Calculated properties

Within r2SCAN+U+rVV10, CrThO4 (I41/amd) is found to have an E_f of -3.07 eV/atom.